Hf<sub>3</sub>ZnAl<sub>2</sub> (P4/mmm) by r²SCAN -> ρλ along the c-axis 17.03 10⁻¹⁶ Ω m²
CaLa2Zn3 (P4/mmm) by r²SCAN -> ρλ along the c-axis 21.02 10⁻¹⁶ Ω m²
BaRhGeSi<sub>2</sub> (I4mm) by r²SCAN -> ρλ along the c-axis 20.61 10⁻¹⁶ Ω m²
Mg<sub>3</sub>AuCu<sub>2</sub> (P-3m1) by GGA-PBEsol -> ρλ along the c-axis 9.004 10⁻¹⁶ Ω m²
CaCu<sub>3</sub>Si (I4mm), at the lattice parameters of CaPt<sub>3</sub>Si by GGA-PBEsol -> ρλ along the c-axis 10.38 10⁻¹⁶ Ω m²
Ba<sub>2</sub>C (P4/nmm) by GGA-PBEsol -> ρλ along the c-axis 81.84 10⁻¹⁶ Ω m²
Hf2TiCN2 (I4/mmm) by r²SCAN -> ρλ along the c-axis 25.02 10⁻¹⁶ Ω m²
Mg2Pd3Zn (P4/mmm) by r²SCAN -> ρλ along the c-axis 9.830 10⁻¹⁶ Ω m²
La<sub>2</sub>Al<sub>2</sub>S (R-3m), at the lattice parameters of La<sub>2</sub>Al<sub>2</sub>Se by r²SCAN -> ρλ along the c-axis 27.35 10⁻¹⁶ Ω m²
LaYCu2Ga2 (P-3m1), on the lattice of LaYCu2Si2 by r²SCAN -> ρλ along the c-axis 12.98 10⁻¹⁶ Ω m²
IrAl (P3m1), on the lattice of NiAl by r²SCAN -> ρλ along the c-axis 16.36 10⁻¹⁶ Ω m²
Ge<sub>5</sub>C (P3m1) by GGA-PBEsol -> ρλ along the c-axis 342.4 10⁻¹⁶ Ω m²
LaGa<sub>4</sub> (I4/mmm) by GGA-PBEsol -> ρλ along the c-axis 29.13 10⁻¹⁶ Ω m²
TaNb<sub>2</sub>W<sub>3</sub> (P4/mmm) by r²SCAN -> ρλ along the c-axis 7.784 10⁻¹⁶ Ω m²
RuIr2Si2 (P-3m1) by r²SCAN -> ρλ along the c-axis 12.45 10⁻¹⁶ Ω m²
YGa<sub>2</sub>Si<sub>2</sub> (P-3m1) by r²SCAN (remark: doubtful) -> ρλ along the c-axis 40.62 10⁻¹⁶ Ω m²